Bi2Ge2O7 [C2/m] by r²SCAN shifted to the HSE06 gap + spin-orbit coupling → refractive index at long wavelengths 2.09, electronic permittivity 4.39, refractive index at 589 nm 2.17, birefringence at long wavelengths 0.112, birefringence at 589 nm 0.128, Abbe number 18
Zr3IrCu2Al3 [P-62m] by r2SCAN meta-GGA → shear modulus 71.7 GPa, Young's modulus 184 GPa, Poisson ratio 0.28, density 7.37 g/cm³, hydrostatic bulk modulus 142 GPa, universal anisotropy index 0.66
AsCdLaO [P4/nmm, #129] by r2SCAN meta-GGA → electrons per atom (filled shells, La 5d) 1.3, band centre from the valence band top (filled shells, La 5d) -3.91 eV, electrons per atom (filled shells, La 4f) 0.2, band centre from the valence band top (filled shells, La 4f) -3.01 eV, electrons per atom (filled shells, Cd 4d) 10, band centre from the valence band top (filled shells, Cd 4d) -9.09 eV
CsI$_6$NpV [P312, #149] by HSE06 hybrid DFT → calculated least direct gap 3.62 eV
Te$_5$Y$_6$Zn [C2/m, #12] by r²SCAN+rVV10 → permittivity at 633 nm (ε1) 2.2, permittivity at 633 nm (ε2) 7.4
SSc$_5$Se$_4$ [I4/m, #87] by r2SCAN meta-GGA → states at the Fermi level per eV per atom of its element (Sc 3d) 0.65, states at the Fermi level per eV per atom of its element (Se 4p) 0.051, states at the Fermi level per eV per atom of its element (S 3p) 0.033
HoRu₃B₂ [P6/mmm] by r2SCAN meta-GGA → wavelength (dip in reflectance) 510 nm, reflectance (dip in reflectance) 43 %
GaInS$_3$ [P6$_1$, #169] by r2SCAN meta-GGA → mean Bader charge (In) 1.40 e, mean Bader charge (Ga) 1.32 e, mean Bader charge (S) -0.91 e
In$_8$Mg$_3$Sr$_3$ [Immm, #71] by r2SCAN meta-GGA → reflectance (450 nm) 67 %, reflectance (550 nm) 66 %, reflectance (633 nm) 63 %, reflectance (650 nm) 62 %
Al$_2$Cr$_4$Se$_9$ [P-3c1, #165] by r2SCAN meta-GGA → effective density of valence states at 300 K 4.9e+18 per cm³, distance to the next valence band of its spin 0.12 eV, distance to the valence top of the other spin 0.13 eV
CaGaPt$_2$ [R-3m, #166] by r2SCAN meta-GGA → interband ε2 (0.5 eV) 77, interband ε2 (0.75 eV) 41, interband ε2 (1 eV) 36, interband ε2 (1.25 eV) 26, interband ε2 (1.5 eV) 17, interband ε2 (2 eV) 13
AcAs$_2$O$_8$Rb$_3$ [P-3m1, #164] by r2SCAN meta-GGA → distance to the next valence band 0.00 eV